A Cu dopant on a C site (CuC) in 3C-silicon carbide [#216] (1 × 10²⁰ cm⁻³ defects in the +2 charge state, 1 unpaired electron each, excluding scattering by free carriers) was studied in PBEsol (partly with r2SCAN force constants) + T-matrix and Boltzmann transport (remark: the same calculation in r2SCAN missed its lab check on dopants that give free carriers; the defect's scattering is probably a little low; leaves out scattering by the defect's spin or reorientation; may not be converged in the phonon mesh; rough, as its electronic state depends on the k-points; sensitive to a small gap between the defect's levels), where its lattice thermal conductivity at 300 K (free paths limited by boundaries to 20 nm) equals 26.3 W/(m K), its lattice thermal conductivity at 300 K (free paths limited by boundaries to 100 nm) equals 50.6 W/(m K) and its lattice thermal conductivity at 300 K (free paths limited by boundaries to 1000 nm) equals 72.6 W/(m K). Si on Zn's site in zinc-blende ZnSe [F-43m] (charge +2, no free-carrier scattering, 1e20 defects/cm³) was studied in PBEsol (partly with r2SCAN force constants) + T-matrix and Boltzmann transport (remark: the same calculation in r2SCAN missed its lab check on dopants that give free carriers), where its lattice thermal conductivity at 300 K (with only the defect's mass change) equals 17.2 W/(m K).